Calculated properties

When Ba5Ga5Sn (P-6m2) (-1.2% biaxial strain in the (0001) plane) is calculated with PET-OMat-S (machine-learned potential), the volume is 31.5 Å³/atom.